Relaxed structures from a DFT study of the reaction Co(CH2CHCH2)(CO)3* → Co(CH2CHCH2)(CO)2* + CO* on Si-terminated CoSi2(111) precovered with 6.1 I per nm²

They can include metastable forms and reference structures, such as a clean host or a free molecule. Learned potentials proposed many of the starting structures, and made any amorphous part.

A slab (Co48I9Si96), relaxed in rev-vdW-DF2 with the first 72 atoms held:
153
Lattice="13.1029 0 0 -6.5515 11.3475 0 0 0 30" pbc="T T F"
Si 4.368 0 6
Si 10.919 0 6
Si 1.092 1.891 6
Si 7.643 1.891 6
Si -2.184 3.783 6
Si 4.368 3.783 6
Si 1.092 5.674 6
Si 7.643 5.674 6
Si -2.184 7.565 6
Si 4.368 7.565 6
Si -5.46 9.456 6
Si 1.092 9.456 6
Co 2.184 0 6.772
Co 8.735 0 6.772
Co -1.092 1.891 6.772
Co 5.46 1.891 6.772
Co 2.184 3.783 6.772
Co 8.735 3.783 6.772
Co -1.092 5.674 6.772
Co 5.459 5.674 6.772
Co -4.368 7.565 6.772
Co 2.184 7.565 6.772
Co -1.092 9.456 6.772
Co 5.459 9.456 6.772
Si 0 0 7.544
Si 6.551 0 7.544
Si 3.276 1.891 7.544
Si 9.827 1.891 7.544
Si 0 3.783 7.544
Si 6.551 3.783 7.544
Si -3.276 5.674 7.544
Si 3.276 5.674 7.544
Si 0 7.565 7.544
Si 6.551 7.565 7.544
Si -3.276 9.456 7.544
Si 3.276 9.456 7.544
Si 2.184 0 9.088
Si 8.735 0 9.088
Si -1.092 1.891 9.088
Si 5.46 1.891 9.088
Si 2.184 3.783 9.088
Si 8.735 3.783 9.088
Si -1.092 5.674 9.088
Si 5.459 5.674 9.088
Si -4.368 7.565 9.088
Si 2.184 7.565 9.088
Si -1.092 9.456 9.088
Si 5.459 9.456 9.088
Co 0 0 9.861
Co 6.551 0 9.861
Co 3.276 1.891 9.861
Co 9.827 1.891 9.861
Co 0 3.783 9.861
Co 6.551 3.783 9.861
Co -3.276 5.674 9.861
Co 3.276 5.674 9.861
Co 0 7.565 9.861
Co 6.551 7.565 9.861
Co -3.276 9.456 9.861
Co 3.276 9.456 9.861
Si 4.368 0 10.633
Si 10.919 0 10.633
Si 1.092 1.891 10.633
Si 7.643 1.891 10.633
Si -2.184 3.783 10.633
Si 4.368 3.783 10.633
Si 1.092 5.674 10.633
Si 7.643 5.674 10.633
Si -2.184 7.565 10.633
Si 4.368 7.565 10.633
Si -5.46 9.456 10.633
Si 1.092 9.456 10.633
Si 6.556 0.005 12.171
Si 3.27 1.903 12.167
Si 9.849 1.893 12.169
Si -0.001 3.784 12.176
Si 6.57 3.792 12.168
Si 3.269 5.695 12.169
Si 9.817 5.659 12.17
Si -0.007 7.575 12.17
Si 6.547 7.564 12.175
Si -3.292 9.443 12.17
Si 3.292 9.454 12.171
Si 6.549 11.334 12.169
Co 4.349 -0.001 12.912
Co 1.087 1.878 12.948
Co 7.668 1.898 12.94
Co 4.38 3.806 12.908
Co -2.2 7.548 12.947
Co 1.107 9.462 12.941
Co 10.929 0 12.983
Co -2.179 3.784 12.987
Co 1.08 5.694 12.95
Co 7.64 5.677 12.996
Co 4.367 7.563 12.995
Co 7.638 9.452 12.991
Si 5.462 1.893 13.64
Si -1.096 9.46 13.649
Si 8.741 0.003 13.704
Si -1.082 1.893 13.728
Si 2.187 3.792 13.654
Si 8.742 3.782 13.735
Si -1.091 5.676 13.725
Si 5.457 5.674 13.736
Si 2.177 7.573 13.729
Si 8.731 7.562 13.735
Si 5.457 9.449 13.742
Si -4.369 11.343 13.717
Si 4.339 0.008 15.176
Si 1.123 1.862 15.222
Si 7.642 1.87 15.205
Si 4.383 3.764 15.167
Si 1.089 5.672 15.223
Si -2.186 7.547 15.21
Si 1.083 9.469 15.21
Si -2.153 3.773 15.26
Si 7.627 5.647 15.273
Si 4.352 7.514 15.272
Si -5.448 9.443 15.266
Si 4.371 11.339 15.252
Co 5.46 1.862 15.939
Co 2.205 3.751 15.95
Co -1.091 9.454 15.954
Co 2.182 0.003 16.104
Co 8.711 0.029 16.065
Co -1.094 1.919 16.098
Co 8.715 3.813 16.105
Co -1.091 5.69 16.108
Co 5.434 5.657 16.131
Co -4.381 7.606 16.113
Co 2.155 7.567 16.108
Co 5.416 9.473 16.111
Si 9.821 1.897 16.54
Si 3.229 9.464 16.549
Si 0.009 0.003 16.553
Si 6.456 0.003 16.59
Si 3.332 1.955 16.614
Si 6.502 3.684 16.586
Si 0.103 3.777 16.597
Si 3.224 5.581 16.61
Si -3.274 5.692 16.554
Si -0.052 7.647 16.578
Si 6.531 7.552 16.57
Si -3.186 9.473 16.591
I -0.673 1.305 18.694
I 8.964 3.112 18.683
I 5.618 4.886 18.729
I -0.735 5.081 18.713
I -3.92 7.043 18.705
I 2.446 6.952 18.72
I 5.832 8.852 18.709
I 2.207 10.703 18.684
I -3.728 11.01 18.718
